DFT results

According to PBE, the neutral N vacancy (site 2 of 8) in ordered Si2.5Ge0.5N4 [Pm] (cell size N_atoms = 28) has a net spin moment of the cell of 1 μB and a largest spin moment on one atom of 0.630 μB.